Computed values

hybrid DFT (HSE06) predicts that La_Al-La_Al in α-Al2O3 [R-3c, no. 167] (charge -1, spin 1/2, about C1 symmetry, nucleus: Al with 6 O at 1.79 to 2.08 Å, 2.98 Å from the atom with the most spin) has a quadrupole coupling eQVzz/h of ²⁷Al of 6.03 MHz, a field-gradient asymmetry η of 0.79, a net spin on the atom (in its Voronoi cell) of 0.038 electrons, a net s spin on the atom (in its PAW sphere) of 0.002 electrons, a net p spin on the atom (in its PAW sphere) of 0.005 electrons and a net d spin on the atom (in its PAW sphere) of 0.005 electrons.

r²SCAN on HSE06 geometries gives B on Al's site next to Si on Al's site in wurtzite AlN [P63mc] (charge 0, spin 1/2, about C1 symmetry, nucleus: Al with 4 N at 1.89 to 1.94 Å, 3.09 Å from the atom with the most spin) a quadrupole coupling eQVzz/h of ²⁷Al of -2.46 MHz and a net spin on the atom (in its Voronoi cell) of 0.017 electrons.

DD-PBE0 on HSE06 geometries predicts that Al_Zr-W_Hf in ordered Hf0.5Zr0.5O2 [Pc, no. 7] (polar orthorhombic phase, Hf and Zr in alternate (001) planes, charge -2, spin 3/2, about C1 symmetry, nucleus: Al with 6 O at 1.87 to 2.08 Å, part of the defect, 3.62 Å from the atom with the most spin) has a quadrupole coupling eQVzz/h of ²⁷Al of -3.73 MHz and a net spin on the atom (in its Voronoi cell) of 0.010 electrons.

PBEsol on HSE06 geometries predicts that Al on Zr's site next to C on O's site in monoclinic ZrO2 [P21/c] (charge +2, spin 1/2, on the O site with 3 Zr at a mean 2.09 Å, about C1 symmetry, nucleus: Al with 4 O at 1.81 to 1.94 Å and 1 C at 1.94 Å, part of the defect, 1.94 Å from the atom with the most spin) has a quadrupole coupling eQVzz/h of ²⁷Al of -7.99 MHz and a net spin on the atom (in its Voronoi cell) of 0.033 electrons.